Calculated properties

DFT (r2SCAN) gives Ba<sub>Zr</sub> in m-ZrO<sub>2</sub> (defect charge of -2) (remark: HSE06 may give another structure) a Bader charge of Zr (mean over 2 atoms 3.5 Å from the defect's centre) of 2.65 e, a Bader charge of O (one atom 3.5 Å from the defect's centre) of -1.32 e, a Bader charge of Zr (mean over 2 atoms 3.6 Å from the defect's centre) of 2.65 e, a Bader charge of O (mean over 2 atoms 3.6 Å from the defect's centre) of -1.33 e, a Bader charge of Zr (one atom 4.0 Å from the defect's centre) of 2.62 e and a Bader charge of O (one atom 4.7 Å from the defect's centre) of -1.34 e.